We ran r2SCAN on RbCuCr₂O₈ (space group C2/m) and found that its volume is 15 Å³ per atom.